diamond-cubic germanium (Fd-3m), Al_Ge–In_Ge center | r2SCAN | binding energy of the complex (positive = bound) for (Al_Ge-In_Ge)′′ formed from Al_Ge′ + In_Ge′ -0.70 eV
beta-tin tetraborate | r2SCAN | theoretical band gap of the nonpolar reference structure 3.31 eV
LaY (P63/mmc) | r2SCAN | worst-axis ρ0λ 20.8 ×10⁻¹⁶ Ω m²
ferroelectric strontium bismuth niobate, point defect Bi_Nb, under the most favorable growth conditions for the defect | r2SCAN with HSE06 band edges | E_form (EF at midgap) 1.06 eV
calcium magnesium silicide (CaMgSi) (Pnma), point defect Ca_i, under the most favorable growth conditions for the defect | r2SCAN with HSE06 band edges (remark: further charges may be stable) | formation energy at the VBM for charge state +2 2.81 eV | formation energy at the VBM for charge state +1 3.05 eV | formation energy at the VBM for charge state 0 3.33 eV
CsRb3Au2P2 (Pm) | r2SCAN+rVV10 | zz component of the Au electric-field-gradient tensor in its principal axis system -59.6 ×10²¹ V/m² | electric field gradient asymmetry η at the gold nucleus 0.01
KMoH2Br8 (P-1) | r2SCAN+U+rVV10 shifted to the HSE06 gap | direct optical absorption coefficient α at λ = 589 nm 14 per μm
Rb6OCl3 (R-3c) | r2SCAN+rVV10 | cell volume per atom 35.3 Å³/atom
CsAuNpTe3 (Cmcm) | r2SCAN+rVV10 | zz component of the Au electric-field-gradient tensor in its principal axis system -5.36 ×10²¹ V/m² | electric field gradient asymmetry η at the gold nucleus 0.18
D019 Fe3Ge (P63/mmc) | r2SCAN+SOC | m_orb(Fe) for M ∥ c 0.056 Bohr magnetons | orbital moment μL of Fe for spins parallel to the a axis 0.059 Bohr magnetons
TlAuCl4 (C2/c), 197Au Mössbauer spectrum | r2SCAN+rVV10 | Au quadrupole splitting 0.39 mm/s | zz component of the Au electric-field-gradient tensor in its principal axis system 3.47 ×10²¹ V/m² | electric field gradient asymmetry η at the gold nucleus 0.60
MgAuAl (P-62m) | r2SCAN | electric field gradient asymmetry η at the magnesium nucleus 0.20